DFT results

* hexagonal Ca5Pb3 in No. 193, cell and coordinates from the r²SCAN meta-GGA: LAK + Boltzmann transport with a constant mean free path (remark: the same calculation in r2SCAN missed its lab check; so anisotropic that a polycrystal's value can lie far from the mean) ordinary RH at 295 K (H ∥ a, low-field limit, negative if electron-like) -0.634 ×10⁻¹⁰ m³/C, RH (ordinary, B → 0, B ∥ c, T = 295 K, negative if electron-like) -32.4 ×10⁻¹⁰ m³/C, 295 K ordinary Hall coeff. (low field, avg. over directions, − for electrons, + for holes) -11.2 ×10⁻¹⁰ m³/C
* FeB-type YPt, r2SCAN-relaxed structure, b < c < a: r²SCAN + Boltzmann transport with a constant mean free path (remark: this method missed its lab check; a component's sign depends on the scattering that is assumed; the bands' parts of the mean Hall coefficient nearly cancel, so unequal scattering could change even its sign) ordinary RH at 295 K (H ∥ a, low-field limit, negative if electron-like) -0.057 ×10⁻¹⁰ m³/C, initial slope dρ_H/dB of the ordinary Hall resistivity for B ∥ b at 295 K (negative if electron-like) -0.207 ×10⁻¹⁰ m³/C, RH (ordinary, B → 0, B ∥ c, T = 295 K, negative if electron-like) 0.760 ×10⁻¹⁰ m³/C, 295 K ordinary Hall coeff. (low field, avg. over directions, − for electrons, + for holes) 0.165 ×10⁻¹⁰ m³/C
* potarite (PdHg) in No. 123, cell and coordinates from the r²SCAN meta-GGA: r²SCAN + Boltzmann transport with a constant relaxation time (remark: this method missed its lab check on Hall coefficients for a constant mean free path) ordinary RH at 295 K (H ∥ a, low-field limit, negative if electron-like) -0.653 ×10⁻¹⁰ m³/C, RH (ordinary, B → 0, B ∥ c, T = 295 K, negative if electron-like) 0.908 ×10⁻¹⁰ m³/C, 295 K ordinary Hall coeff. (low field, avg. over directions, − for electrons, + for holes) -0.133 ×10⁻¹⁰ m³/C
* tetragonal Pt5SiSb in No. 123, cell and coordinates from the r²SCAN meta-GGA: LAK + Boltzmann transport with a constant relaxation time (remark: the same calculation in r2SCAN missed its lab check on Hall coefficients for a constant mean free path) ordinary RH at 295 K (H ∥ a, low-field limit, negative if electron-like) -2.07 ×10⁻¹⁰ m³/C, RH (ordinary, B → 0, B ∥ c, T = 295 K, negative if electron-like) 1.62 ×10⁻¹⁰ m³/C, 295 K ordinary Hall coeff. (low field, avg. over directions, − for electrons, + for holes) -0.840 ×10⁻¹⁰ m³/C
* tetragonal CaBe2Ge2 in No. 129, cell and coordinates from the r²SCAN meta-GGA: HSE06 + Boltzmann transport with a constant mean free path (remark: the same calculation in r2SCAN missed its lab check; so anisotropic that a polycrystal's value can lie far from the mean) ordinary RH at 295 K (H ∥ a, low-field limit, negative if electron-like) 6.46 ×10⁻¹⁰ m³/C, RH (ordinary, B → 0, B ∥ c, T = 295 K, negative if electron-like) 2.12 ×10⁻¹⁰ m³/C, 295 K ordinary Hall coeff. (low field, avg. over directions, − for electrons, + for holes) 5.01 ×10⁻¹⁰ m³/C
* tetragonal Sr4In2N in No. 141, cell and coordinates from the r²SCAN meta-GGA: LAK + Boltzmann transport with a constant relaxation time (remark: the same calculation in r2SCAN missed its lab check on Hall coefficients for a constant mean free path; so anisotropic that a polycrystal's value can lie far from the mean) ordinary RH at 295 K (H ∥ a, low-field limit, negative if electron-like) 25.2 ×10⁻¹⁰ m³/C, RH (ordinary, B → 0, B ∥ c, T = 295 K, negative if electron-like) 6.48 ×10⁻¹⁰ m³/C, 295 K ordinary Hall coeff. (low field, avg. over directions, − for electrons, + for holes) 19.0 ×10⁻¹⁰ m³/C
* tetragonal Y2CdGe2 in No. 127, cell and coordinates from the r²SCAN meta-GGA: r²SCAN + Boltzmann transport with a constant mean free path (remark: this method missed its lab check; a component's sign depends on the scattering that is assumed) ordinary RH at 295 K (H ∥ a, low-field limit, negative if electron-like) -2.99 ×10⁻¹⁰ m³/C, RH (ordinary, B → 0, B ∥ c, T = 295 K, negative if electron-like) 21.7 ×10⁻¹⁰ m³/C, 295 K ordinary Hall coeff. (low field, avg. over directions, − for electrons, + for holes) 5.23 ×10⁻¹⁰ m³/C
* Li2Ni12P7 in P-6, r2SCAN structure: r²SCAN + Boltzmann transport with a constant relaxation time (remark: this method missed its lab check on Hall coefficients for a constant mean free path; a component's sign depends on the scattering that is assumed; so anisotropic that a polycrystal's value can lie far from the mean) ordinary RH at 295 K (H ∥ a, low-field limit, negative if electron-like) 6.08 ×10⁻¹⁰ m³/C, RH (ordinary, B → 0, B ∥ c, T = 295 K, negative if electron-like) -2.45 ×10⁻¹⁰ m³/C, 295 K ordinary Hall coeff. (low field, avg. over directions, − for electrons, + for holes) 3.23 ×10⁻¹⁰ m³/C
* monoclinic BaTl4 in No. 12, r2SCAN-relaxed structure, b < c < a: PBEsol + Boltzmann transport with a constant mean free path (remark: the same calculation in r2SCAN missed its lab check) 295 K ordinary Hall coeff. (low field, avg. over directions, − for electrons, + for holes) 3.28 ×10⁻¹⁰ m³/C
* cubic perovskite CsAuCl3, cell and coordinates from the r²SCAN meta-GGA: HSE06 + Boltzmann transport with a constant mean free path (remark: the same calculation in r2SCAN missed its lab check; without dispersion, so weakly bound layers or chains may lie too far apart) ordinary Hall coefficient for ωcτ ≪ 1 at 295 K (RH < 0 for electrons) 4.95 ×10⁻¹⁰ m³/C
* antiperovskite Y3TlC in Pm-3m, r2SCAN structure: LAK + Boltzmann transport with a constant relaxation time (remark: the same calculation in r2SCAN missed its lab check on Hall coefficients for a constant mean free path; its Fermi surface is small, so slight doping could change this greatly) ordinary Hall coefficient for ωcτ ≪ 1 at 295 K (RH < 0 for electrons) -229 ×10⁻¹⁰ m³/C
* tetragonal KAu4Sn2 in No. 120, cell and coordinates from the r²SCAN meta-GGA: HSE06 + Boltzmann transport with a constant relaxation time (remark: the same calculation in r2SCAN missed its lab check on Hall coefficients for a constant mean free path) ordinary RH at 295 K (H ∥ a, low-field limit, negative if electron-like) -2.98 ×10⁻¹⁰ m³/C, RH (ordinary, B → 0, B ∥ c, T = 295 K, negative if electron-like) 10.4 ×10⁻¹⁰ m³/C, 295 K ordinary Hall coeff. (low field, avg. over directions, − for electrons, + for holes) 1.48 ×10⁻¹⁰ m³/C
* tetragonal Ta2Se8I in No. 97, cell and coordinates from the r²SCAN meta-GGA: r²SCAN + Boltzmann transport with a constant relaxation time (remark: this method missed its lab check on Hall coefficients for a constant mean free path; without dispersion, so weakly bound layers or chains may lie too far apart; the mean Hall coefficient's sign depends on the scattering that is assumed; may not be converged; so anisotropic that a polycrystal's value can lie far from the mean; numerically unsure, as it hardly conducts in one direction) ordinary RH at 295 K (H ∥ a, low-field limit, negative if electron-like) 26.0 ×10⁻¹⁰ m³/C, RH (ordinary, B → 0, B ∥ c, T = 295 K, negative if electron-like) -167 ×10⁻¹⁰ m³/C, 295 K ordinary Hall coeff. (low field, avg. over directions, − for electrons, + for holes) -38.4 ×10⁻¹⁰ m³/C
* cubic Pt2ZrIn in No. 225, cell and coordinates from the r²SCAN meta-GGA: r²SCAN + Boltzmann transport with a constant mean free path (remark: this method missed its lab check; the lattice has imaginary phonons at 295 K in one or more functionals; the bands' parts of the mean Hall coefficient nearly cancel, so unequal scattering could change even its sign) ordinary Hall coefficient for ωcτ ≪ 1 at 295 K (RH < 0 for electrons) 0.035 ×10⁻¹⁰ m³/C
* covellite CuS in No. 194, cell and coordinates from the r²SCAN meta-GGA: PBEsol + Boltzmann transport with a constant relaxation time (remark: the same calculation in r2SCAN missed its lab check on Hall coefficients for a constant mean free path; so anisotropic that a polycrystal's value can lie far from the mean) ordinary RH at 295 K (H ∥ a, low-field limit, negative if electron-like) 3.36 ×10⁻¹⁰ m³/C, RH (ordinary, B → 0, B ∥ c, T = 295 K, negative if electron-like) 6.58 ×10⁻¹⁰ m³/C, 295 K ordinary Hall coeff. (low field, avg. over directions, − for electrons, + for holes) 4.43 ×10⁻¹⁰ m³/C
* Zr3Au2Al in Fd-3m, r2SCAN structure: HSE06 + Boltzmann transport with a constant mean free path (remark: the same calculation in r2SCAN missed its lab check) ordinary Hall coefficient for ωcτ ≪ 1 at 295 K (RH < 0 for electrons) 8.58 ×10⁻¹⁰ m³/C
* Pt2Si3 in P63/mmc, r2SCAN structure: PBEsol + Boltzmann transport with a constant relaxation time (remark: the same calculation in r2SCAN missed its lab check on Hall coefficients for a constant mean free path) ordinary RH at 295 K (H ∥ a, low-field limit, negative if electron-like) 3.70 ×10⁻¹⁰ m³/C, RH (ordinary, B → 0, B ∥ c, T = 295 K, negative if electron-like) 1.40 ×10⁻¹⁰ m³/C, 295 K ordinary Hall coeff. (low field, avg. over directions, − for electrons, + for holes) 2.93 ×10⁻¹⁰ m³/C
* cubic Li2PdAl in No. 216: r²SCAN + Boltzmann transport with electron-phonon scattering (remark: this method missed its lab check on Hall coefficients for a constant mean free path) ordinary Hall coefficient for ωcτ ≪ 1 at 295 K (RH < 0 for electrons) 0.648 ×10⁻¹⁰ m³/C, phonon-limited Hall mobility μH at 295 K 8.7 cm²/(V s)
* hexagonal Nb5Ge3, cell and coordinates from the r²SCAN meta-GGA: LAK + Boltzmann transport with a constant relaxation time (remark: the same calculation in r2SCAN missed its lab check on Hall coefficients for a constant mean free path; the mean Hall coefficient's sign depends on the scattering that is assumed) ordinary RH at 295 K (H ∥ a, low-field limit, negative if electron-like) -1.66 ×10⁻¹⁰ m³/C, RH (ordinary, B → 0, B ∥ c, T = 295 K, negative if electron-like) -12.4 ×10⁻¹⁰ m³/C, 295 K ordinary Hall coeff. (low field, avg. over directions, − for electrons, + for holes) -5.23 ×10⁻¹⁰ m³/C
* orthorhombic K6ZnBi5 in No. 59, geometry optimized at the r²SCAN level, axis convention a < c < b: r²SCAN + Boltzmann transport with a constant mean free path (remark: this method missed its lab check; without dispersion, so weakly bound layers or chains may lie too far apart; its Fermi surface is small, so slight doping could change this greatly; the mean Hall coefficient's sign depends on the scattering that is assumed; so anisotropic that a polycrystal's value can lie far from the mean; numerically unsure, as it hardly conducts in one direction) ordinary RH at 295 K (H ∥ a, low-field limit, negative if electron-like) 455 ×10⁻¹⁰ m³/C, initial slope dρ_H/dB of the ordinary Hall resistivity for B ∥ b at 295 K (negative if electron-like) 66.5 ×10⁻¹⁰ m³/C, RH (ordinary, B → 0, B ∥ c, T = 295 K, negative if electron-like) 43.4 ×10⁻¹⁰ m³/C, 295 K ordinary Hall coeff. (low field, avg. over directions, − for electrons, + for holes) 188 ×10⁻¹⁰ m³/C
* orthorhombic MgNi2P in No. 62, r2SCAN-optimized geometry, lattice parameters a > b > c: r²SCAN + Boltzmann transport with a constant mean free path (remark: this method missed its lab check; a component's sign depends on the scattering that is assumed; the bands' parts of the mean Hall coefficient nearly cancel, so unequal scattering could change even its sign; so anisotropic that a polycrystal's value can lie far from the mean) ordinary RH at 295 K (H ∥ a, low-field limit, negative if electron-like) 1.28 ×10⁻¹⁰ m³/C, initial slope dρ_H/dB of the ordinary Hall resistivity for B ∥ b at 295 K (negative if electron-like) 1.20 ×10⁻¹⁰ m³/C, RH (ordinary, B → 0, B ∥ c, T = 295 K, negative if electron-like) -2.88 ×10⁻¹⁰ m³/C, 295 K ordinary Hall coeff. (low field, avg. over directions, − for electrons, + for holes) -0.135 ×10⁻¹⁰ m³/C
* hexagonal Lu5Ge3 in No. 193, cell and coordinates from the r²SCAN meta-GGA: LAK + Boltzmann transport with a constant relaxation time (remark: the same calculation in r2SCAN missed its lab check on Hall coefficients for a constant mean free path) ordinary RH at 295 K (H ∥ a, low-field limit, negative if electron-like) -15.3 ×10⁻¹⁰ m³/C, RH (ordinary, B → 0, B ∥ c, T = 295 K, negative if electron-like) -22.9 ×10⁻¹⁰ m³/C, 295 K ordinary Hall coeff. (low field, avg. over directions, − for electrons, + for holes) -17.8 ×10⁻¹⁰ m³/C
* B2 PdBe in Pm-3m, r2SCAN structure: PBEsol + Boltzmann transport with a constant relaxation time (remark: the same calculation in r2SCAN missed its lab check on Hall coefficients for a constant mean free path; the lattice has imaginary phonons at 295 K in one or more functionals; the mean Hall coefficient's sign depends on the scattering that is assumed) ordinary Hall coefficient for ωcτ ≪ 1 at 295 K (RH < 0 for electrons) 0.626 ×10⁻¹⁰ m³/C
* ZrNi4P2 in P42/mnm, r2SCAN structure: LAK + Boltzmann transport with a constant relaxation time (remark: the same calculation in r2SCAN missed its lab check on Hall coefficients for a constant mean free path) ordinary RH at 295 K (H ∥ a, low-field limit, negative if electron-like) 0.907 ×10⁻¹⁰ m³/C, RH (ordinary, B → 0, B ∥ c, T = 295 K, negative if electron-like) 2.43 ×10⁻¹⁰ m³/C, 295 K ordinary Hall coeff. (low field, avg. over directions, − for electrons, + for holes) 1.41 ×10⁻¹⁰ m³/C